Ga4N3As (space group Pm), antimony on the arsenic site (Sb_As), 1 in 4 | DFT-PBEsol | substitution energy: 1.90 eV